DFT results

Task: estimate the r²SCAN+rVV10 result for one Kr atom in amorphous Y2Si2O7 (at one cell's bottleneck, in a ring of 2 Y, 3 Si and 5 O atoms, centred 1.69 Å from the nearest atom of the undisturbed glass, closest contact Kr to O 2.53 Å, at the transition state) (remark: a learned potential made the glass; bonds of the glass change).
Answer: net atomic charge on Kr (Bader) 0.00 e, Δr_max of the host atoms 1.00 angstrom and ΔE_strain of the amorphous host 2.24 eV

Task: estimate the r²SCAN+rVV10 result for one Kr atom in ZrSiO4 (amorphous) (most stable site in a single supercell, center 2.76 Å from the nearest unperturbed host atom, shortest guest–host distance d(Kr–O) = 3.09 Å, static) (remark: a learned potential made the glass; bonds of the glass change).
Answer: net atomic charge on Kr (Bader) 0.01 e, Δr_max of the host atoms 0.99 angstrom, ΔE_strain of the amorphous host 0.17 eV and residual strain energy after gas removal 0.05 eV